Calculated properties

r2SCAN gives an In atom (neighbours O at 2.01, 2.02, 2.12, 2.33 and 2.43 Å; nearest metal In at 3.14 Å; 3.89 Å from the defect) at interstitial H (charge +1; as a hydroxyl; nearest metals Ga at 2.3 Å, Ga at 2.6 Å, In at 2.8 Å, Zn at 2.9 Å and In at 3.0 Å) in a-InGaZnO4 cooled at a rate of 3 × 10¹² K/s (remark: not checked against measurements; a learned potential made the glass; includes a lasting rearrangement of the glass; without the cell's charged background, about 0.2 eV higher per unit of positive charge; with the core hole its sign may differ) an initial-state ΔBE(In 1s) vs. the In mean in the defect-free film of -0.01 eV and an In 1s binding energy shift in the initial-state approximation, relative to the same atom without the defect of 0.49 eV.
r2SCAN predicts that an In atom (bonded to 6 O; 3.63 Å from the defect) at an O vacancy with one H 2.6 Å away (charge -1; as H on metal; the missing O was bonded to 3 In and 1 Ga; the metals nearest to the vacant site are In at 1.7 Å, Ga at 2.2 Å, In at 2.2 Å, Ga at 2.5 Å and Ga at 3.5 Å) in amorphous In-Ga mixed oxide with a molar In-to-Ga ratio of 2:1 (remark: not checked against measurements; a learned potential made the glass; metals trap two of the electrons, and in HSE06 such forms are almost never as stable as charge +1; without the cell's charged background, about 0.2 eV higher per unit of positive charge; with the core hole its sign may differ) has an initial-state ΔBE(In 1s) vs. the In mean in the defect-free film of -0.14 eV and an In 1s binding energy shift in the initial-state approximation, relative to the same atom without the defect of -0.36 eV.
r2SCAN predicts that an In atom (bonded to 5 O; 3.73 Å from the defect) at an O vacancy (charge +2; the missing O was bonded to 1 In and 2 Ga; nearest metals In at 2.4 Å, Ga at 2.9 Å, In at 3.3 Å, Ga at 3.4 Å and Ga at 3.5 Å) in amorphous In-Ga oxide (In:Ga = 1:1) (remark: not checked against measurements; a learned potential made the glass; includes a lasting rearrangement of the glass; without the cell's charged background, about 0.2 eV higher per unit of positive charge; with the core hole its sign may differ) has an initial-state ΔBE(In 1s) vs. the In mean in the defect-free film of 0.10 eV and an In 1s binding energy shift in the initial-state approximation, relative to the same atom without the defect of 0.06 eV.
r2SCAN gives an In atom (bonded to 5 O; to 6 O without the defect; 2.51 Å from the defect) at an O vacancy holding two H (charge +2; as one H on metal and a hydroxyl; the missing O was bonded to 4 In; nearest metals In at 2.2 Å, In at 2.2 Å, In at 2.2 Å, In at 2.7 Å and In at 3.8 Å) in amorphous In-Ga mixed oxide with a molar In-to-Ga ratio of 3:1 (remark: not checked against measurements; a learned potential made the glass; without the cell's charged background, about 0.2 eV higher per unit of positive charge; with the core hole its sign may differ) an initial-state ΔBE(In 1s) vs. the In mean in the defect-free film of 0.70 eV and an In 1s binding energy shift in the initial-state approximation, relative to the same atom without the defect of 0.31 eV.
r2SCAN gives an In atom (bonded to 6 O; 3.54 Å from the defect) at an O vacancy holding one H (charge -1; as H on metal; the missing O was bonded to 3 In and 1 Zn; nearest metals In at 2.0 Å, Zn at 2.2 Å, In at 2.3 Å, In at 2.3 Å and Ga at 3.0 Å) in amorphous In-Ga-Zn oxide (In:Ga:Zn = 3:1:1) (remark: not checked against measurements; a learned potential made the glass; it may ionize in a larger cell; metals trap two of the electrons, and in HSE06 such forms are almost never as stable as charge +1; includes a lasting rearrangement of the glass; without the cell's charged background, about 0.2 eV higher per unit of positive charge; with the core hole its sign may differ) an initial-state ΔBE(In 1s) vs. the In mean in the defect-free film of 0.12 eV and an In 1s binding energy shift in the initial-state approximation, relative to the same atom without the defect of -0.26 eV.
r2SCAN predicts that an In atom (with a share of the trapped electrons; neighbours O at 2.14, 2.22, 2.27 and 2.36 Å; nearest metal In at 2.84 Å; 1.84 Å from the defect) at an O vacancy holding one H (charge -1; as H on metal; the missing O was bonded to 2 In and 1 Ga; nearest metals In at 1.8 Å, In at 1.8 Å, Ga at 2.1 Å, In at 3.1 Å and Ga at 3.2 Å) in a-InGaZnO (In:Ga:Zn = 4:2:3) (remark: not checked against measurements; a learned potential made the glass; it may ionize in a larger cell; metals trap two of the electrons, and in HSE06 such forms are almost never as stable as charge +1; without the cell's charged background, about 0.2 eV higher per unit of positive charge; with the core hole its sign may differ) has an initial-state ΔBE(In 1s) vs. the In mean in the defect-free film of 0.44 eV and an In 1s binding energy shift in the initial-state approximation, relative to the same atom without the defect of 0.22 eV.
r2SCAN gives an In atom (with a share of the trapped electrons; neighbours O at 2.14, 2.23, 2.23 and 2.54 Å; nearest metal Ga at 2.80 Å; 1.75 Å from the defect) at an O vacancy with one H 2.1 Å away (charge -1; as H on metal; the missing O was bonded to 2 In and 1 Ga; the metals nearest to the vacant site are Ga at 1.5 Å, In at 1.7 Å, In at 2.3 Å, Ga at 3.8 Å and In at 3.9 Å) in a-InGaZnO (In:Ga:Zn = 2:1:1) (remark: not checked against measurements; a learned potential made the glass; metals trap two of the electrons, and in HSE06 such forms are almost never as stable as charge +1; without the cell's charged background, about 0.2 eV higher per unit of positive charge; with the core hole its sign may differ) an initial-state ΔBE(In 1s) vs. the In mean in the defect-free film of 0.30 eV and an In 1s binding energy shift in the initial-state approximation, relative to the same atom without the defect of 0.29 eV.
r2SCAN gives an In atom (bonded to 5 O; to 6 O without the defect; 2.29 Å from the defect) at an O vacancy (charge +2; the missing O was bonded to 1 In and 2 Zn; nearest metals Zn at 2.0 Å, Zn at 2.1 Å, In at 2.3 Å, Zn at 3.2 Å and In at 3.6 Å) in amorphous In-Zn mixed oxide with a molar In-to-Zn ratio of 5:1 (remark: not checked against measurements; a learned potential made the glass; without the cell's charged background, about 0.2 eV higher per unit of positive charge; with the core hole its sign may differ) an initial-state ΔBE(In 1s) vs. the In mean in the defect-free film of 0.12 eV and an In 1s binding energy shift in the initial-state approximation, relative to the same atom without the defect of 0.21 eV.
r2SCAN predicts that an In atom (bonded to 6 O; to 5 O without the defect; 3.89 Å from the defect) at interstitial H (charge -1; as H on metal; nearest metals Ga at 1.6 Å, Ga at 1.9 Å, Zn at 3.1 Å, In at 3.1 Å and Ga at 3.4 Å) in a-InGaZnO (In:Ga:Zn = 2:1:2) (remark: not checked against measurements; a learned potential made the glass; usually not the lowest form at this charge; includes a lasting rearrangement of the glass; without the cell's charged background, about 0.2 eV higher per unit of positive charge; with the core hole its sign may differ) has an initial-state ΔBE(In 1s) vs. the In mean in the defect-free film of -0.16 eV and an In 1s binding energy shift in the initial-state approximation, relative to the same atom without the defect of -0.40 eV.
r2SCAN gives an In atom (bonded to 6 O and 1 H; to 6 O without the defect; 1.92 Å from the defect) at interstitial H (charge -1; as H on metal; nearest metals Zn at 1.8 Å, In at 1.9 Å, In at 2.9 Å, In at 3.3 Å and In at 3.4 Å) in amorphous In-Ga-Zn oxide (In:Ga:Zn = 10:1:1) (remark: not checked against measurements; a learned potential made the glass; the structure isn't a minimum in HSE06; usually not the lowest form at this charge; without the cell's charged background, about 0.2 eV higher per unit of positive charge; with the core hole its sign may differ) an initial-state ΔBE(In 1s) vs. the In mean in the defect-free film of 0.18 eV and an In 1s binding energy shift in the initial-state approximation, relative to the same atom without the defect of -0.11 eV.
r2SCAN predicts that an In atom (with a share of the trapped electrons; neighbours O at 2.10, 2.12, 2.15 and 2.24 Å; nearest metal Ga at 2.62 Å; 5.06 Å from the defect) at interstitial H (charge -1; as a hydroxyl; nearest metals In at 2.5 Å, Ga at 2.6 Å, Ga at 2.6 Å, In at 3.0 Å and Ga at 3.2 Å) in amorphous In-Ga oxide (In:Ga = 1:5) (remark: not checked against measurements; a learned potential made the glass; metals trap two of the electrons, and in HSE06 such forms are almost never as stable as charge +1; without the cell's charged background, about 0.2 eV higher per unit of positive charge; with the core hole its sign may differ) has an initial-state ΔBE(In 1s) vs. the In mean in the defect-free film of -0.18 eV and an In 1s binding energy shift in the initial-state approximation, relative to the same atom without the defect of -0.49 eV.
r2SCAN gives an In atom (with a share of the trapped electrons; neighbours O at 2.10, 2.10 and 2.38 Å; nearest metal Zn at 2.64 Å; 1.61 Å from the defect) at an O vacancy (charge 0; the missing O was bonded to 2 In and 2 Zn; nearest metals In at 1.6 Å, Zn at 1.8 Å, In at 2.3 Å, Zn at 2.5 Å and Zn at 3.4 Å) in a-InGaZnO (In:Ga:Zn = 2:1:3) (remark: not checked against measurements; a learned potential made the glass; with the core hole its sign may differ) an initial-state ΔBE(In 1s) vs. the In mean in the defect-free film of 0.34 eV and an In 1s binding energy shift in the initial-state approximation, relative to the same atom without the defect of 0.07 eV.
r2SCAN predicts that an In atom (bonded to 6 O; 2.84 Å from the defect) at interstitial H (charge -1; as a hydroxyl; nearest metals Ga at 2.3 Å, Ga at 2.4 Å, In at 2.8 Å, In at 2.8 Å and Zn at 2.9 Å) in a-InGaZnO (In:Ga:Zn = 1:1:2) (remark: not checked against measurements; a learned potential made the glass; it may ionize in a larger cell; metals trap two of the electrons, and in HSE06 such forms are almost never as stable as charge +1; includes a lasting rearrangement of the glass; without the cell's charged background, about 0.2 eV higher per unit of positive charge; with the core hole its sign may differ) has an initial-state ΔBE(In 1s) vs. the In mean in the defect-free film of -0.06 eV and an In 1s binding energy shift in the initial-state approximation, relative to the same atom without the defect of 0.02 eV.
r2SCAN gives an In atom (with a share of the trapped electrons; neighbours O at 2.09, 2.17, 2.28 and 2.35 Å; nearest metal In at 2.76 Å; 1.84 Å from the defect) at an O vacancy with one H 2.4 Å away (charge -1; as H on metal; the missing O was bonded to 2 In, 1 Ga and 1 Zn; the metals nearest to the vacant site are In at 1.5 Å, In at 1.8 Å, Zn at 2.6 Å, Ga at 2.9 Å and Zn at 3.7 Å) in a-InGaZnO (In:Ga:Zn = 5:1:3) (remark: not checked against measurements; a learned potential made the glass; it may ionize in a larger cell; metals trap two of the electrons, and in HSE06 such forms are almost never as stable as charge +1; without the cell's charged background, about 0.2 eV higher per unit of positive charge; with the core hole its sign may differ) an initial-state ΔBE(In 1s) vs. the In mean in the defect-free film of -0.01 eV and an In 1s binding energy shift in the initial-state approximation, relative to the same atom without the defect of 0.13 eV.
r2SCAN predicts that an In atom (bonded to 5 O; 2.43 Å from the defect) at an O vacancy (charge +2; the missing O was bonded to 3 In and 1 Zn; nearest metals Zn at 2.1 Å, In at 2.4 Å, In at 2.5 Å, In at 3.0 Å and Zn at 3.7 Å) in amorphous In-Zn mixed oxide with a molar In-to-Zn ratio of 2:1 (remark: not checked against measurements; a learned potential made the glass; includes a lasting rearrangement of the glass; without the cell's charged background, about 0.2 eV higher per unit of positive charge; with the core hole its sign may differ) has an initial-state ΔBE(In 1s) vs. the In mean in the defect-free film of 0.23 eV and an In 1s binding energy shift in the initial-state approximation, relative to the same atom without the defect of -0.22 eV.
r2SCAN gives an In atom (bonded to 5 O and 1 H; to 6 O without the defect; 2.14 Å from the defect) at an O vacancy holding two H (charge 0; as two H on metals; the missing O was bonded to 4 In; nearest metals In at 2.1 Å, In at 2.2 Å, In at 2.5 Å, In at 2.5 Å and Ga at 3.6 Å) in amorphous In-Ga-Zn oxide (In:Ga:Zn = 3:1:2) (remark: not checked against measurements; a learned potential made the glass; with the core hole its sign may differ) an initial-state ΔBE(In 1s) vs. the In mean in the defect-free film of 0.35 eV and an In 1s binding energy shift in the initial-state approximation, relative to the same atom without the defect of 0.29 eV.
r2SCAN predicts that an In atom (bonded to 5 O; 3.17 Å from the defect) at an O vacancy (charge 0; the missing O was bonded to 1 In and 2 Ga; nearest metals Ga at 1.5 Å, In at 1.9 Å, Ga at 2.4 Å, In at 3.2 Å and Ga at 3.6 Å) in amorphous In-Ga oxide (In:Ga = 1:2) (remark: not checked against measurements; a learned potential made the glass; with the core hole its sign may differ) has an initial-state ΔBE(In 1s) vs. the In mean in the defect-free film of 0.52 eV and an In 1s binding energy shift in the initial-state approximation, relative to the same atom without the defect of -0.01 eV.
r2SCAN gives an In atom (with a share of the trapped electrons; neighbours O at 2.13, 2.13 and 2.18 Å; nearest metal Ga at 2.65 Å; 3.42 Å from the defect) at interstitial H (charge -1; as a hydroxyl; nearest metals Zn at 2.5 Å, Zn at 2.7 Å, Zn at 2.8 Å, Zn at 2.8 Å and Ga at 3.0 Å) in a-InGaZnO (In:Ga:Zn = 1:1:4) (remark: not checked against measurements; a learned potential made the glass; metals trap two of the electrons, and in HSE06 such forms are almost never as stable as charge +1; without the cell's charged background, about 0.2 eV higher per unit of positive charge; with the core hole its sign may differ) an initial-state ΔBE(In 1s) vs. the In mean in the defect-free film of 0.62 eV and an In 1s binding energy shift in the initial-state approximation, relative to the same atom without the defect of 0.09 eV.
r2SCAN gives an In atom (bonded to 5 O; to 6 O without the defect; 2.80 Å from the defect) at an O vacancy with one H 3.9 Å away (charge -1; as H on metal; the missing O was bonded to 1 In, 2 Ga and 1 Zn; the metals nearest to the vacant site are Zn at 1.5 Å, Ga at 1.8 Å, Ga at 2.1 Å, Zn at 2.6 Å and In at 3.6 Å) in a-InGaZnO (In:Ga:Zn = 2:3:1) (remark: not checked against measurements; a learned potential made the glass; metals trap two of the electrons, and in HSE06 such forms are almost never as stable as charge +1; without the cell's charged background, about 0.2 eV higher per unit of positive charge; with the core hole its sign may differ) an initial-state ΔBE(In 1s) vs. the In mean in the defect-free film of 0.01 eV and an In 1s binding energy shift in the initial-state approximation, relative to the same atom without the defect of 0.05 eV.
r2SCAN predicts that an In atom (bonded to 6 O; 2.53 Å from the defect) at interstitial H (charge +1; as a hydroxyl; nearest metals Zn at 2.3 Å, In at 2.5 Å, In at 2.6 Å, In at 2.8 Å and In at 2.9 Å) in amorphous In-Zn oxide (In:Zn = 1:2) (remark: not checked against measurements; a learned potential made the glass; without the cell's charged background, about 0.2 eV higher per unit of positive charge; with the core hole its sign may differ) has an initial-state ΔBE(In 1s) vs. the In mean in the defect-free film of -0.10 eV and an In 1s binding energy shift in the initial-state approximation, relative to the same atom without the defect of -0.08 eV.
r2SCAN predicts that an In atom (bonded to 5 O; 2.04 Å from the defect) at an O vacancy with one H 2.7 Å away (charge -1; as H on metal; the missing O was bonded to 1 In and 3 Zn; the metals nearest to the vacant site are Zn at 1.6 Å, Zn at 1.8 Å, In at 2.0 Å, Zn at 2.2 Å and Zn at 3.1 Å) in a-InGaZnO (In:Ga:Zn = 5:1:6) (remark: not checked against measurements; a learned potential made the glass; it may ionize in a larger cell; metals trap two of the electrons, and in HSE06 such forms are almost never as stable as charge +1; without the cell's charged background, about 0.2 eV higher per unit of positive charge; with the core hole its sign may differ) has an initial-state ΔBE(In 1s) vs. the In mean in the defect-free film of 0.32 eV and an In 1s binding energy shift in the initial-state approximation, relative to the same atom without the defect of 0.11 eV.
r2SCAN predicts that an In atom (bonded to 6 O; 3.94 Å from the defect) at interstitial H (charge +1; as a hydroxyl; nearest metals In at 2.7 Å, In at 2.7 Å, In at 2.7 Å, In at 3.2 Å and In at 3.8 Å) in amorphous In2O3 (remark: not checked against measurements; a learned potential made the glass; the structure isn't a minimum in HSE06; without the cell's charged background, about 0.2 eV higher per unit of positive charge; with the core hole its sign may differ) has an initial-state ΔBE(In 1s) vs. the In mean in the defect-free film of -0.25 eV and an In 1s binding energy shift in the initial-state approximation, relative to the same atom without the defect of 0.07 eV.
r2SCAN predicts that an In atom (bonded to 6 O; 3.73 Å from the defect) at an O vacancy (charge +2; the missing O was bonded to 1 In and 2 Ga; nearest metals In at 2.2 Å, Ga at 2.4 Å, Ga at 3.2 Å, In at 3.7 Å and Ga at 3.8 Å) in a-InGaZnO (In:Ga:Zn = 3:2:1) (remark: not checked against measurements; a learned potential made the glass; without the cell's charged background, about 0.2 eV higher per unit of positive charge; with the core hole its sign may differ) has an initial-state ΔBE(In 1s) vs. the In mean in the defect-free film of -0.07 eV and an In 1s binding energy shift in the initial-state approximation, relative to the same atom without the defect of 0.03 eV.
r2SCAN gives an In atom (bonded to 5 O; to 6 O without the defect; 2.15 Å from the defect) at an O vacancy (charge +2; the missing O was bonded to 1 In, 2 Ga and 1 Zn; nearest metals In at 2.1 Å, Zn at 2.3 Å, Ga at 2.4 Å, Ga at 2.4 Å and In at 2.8 Å) in a-InGaZnO (In:Ga:Zn = 1:3:2) (remark: not checked against measurements; a learned potential made the glass; without the cell's charged background, about 0.2 eV higher per unit of positive charge; with the core hole its sign may differ) an initial-state ΔBE(In 1s) vs. the In mean in the defect-free film of 0.17 eV and an In 1s binding energy shift in the initial-state approximation, relative to the same atom without the defect of 0.20 eV.